1. Al2Si2O7 in C2/c, (001) surface, 13.2 Å film: r2SCAN meta-GGA EA 1.44 eV
2. ordered Zr$_{0.5}$Ti$_{0.5}$O$_2$ in Pmma, (100)-oriented surface, t$_{film}$ = 7.8 Å: DFT (PBEsol) EA 4.31 eV
3. ZnTe in F-43m, (110) surface, 17.5 Å film: DFT (PBE) EA 3.76 eV; vs experiment: ZnTe (zincblende, F-43m): electron affinity = 3.53 eV
4. InGaAl2N4 in P3m1, (11-20) surface, 6.5 Å film: HSE06@PBE EA 3.80 eV
5. GeSiO4 in P21/c, (010) surface, 10.9 Å film: r2SCAN+D3(BJ)-ATM EA 4.98 eV
6. Ge2SiN4 in P21/m, (010) surface, 6.1 Å film: DFT-LDA EA 5.03 eV
7. KLiS$_2$Zn in I-4m2, (100)-oriented surface, t$_{film}$ = 7.8 Å: PBE0@PBE EA 2.10 eV
8. MoS$_2$Se$_3$TeW$_2$, freestanding sheet: HSE06 hybrid DFT (remark: doubtful) EA 3.78 eV